DFT results

Compound, Space group, System, Functional, Remark, Average volume per atom [Å3/atom]
tetragonal intermetallic LaAuGa6, #123, at a pressure of 20 GPa, TM, doubtful: the cell isn't fully relaxed, 16.5
triclinic Zn2SnGePAs3, #1, -, r2SCAN, -, 23.2
tetragonal intermetallic Ta4WCr, #123, -, LDA, -, 15.8
YAu2Sn, I4/mmm, -, HSE06, -, 21.4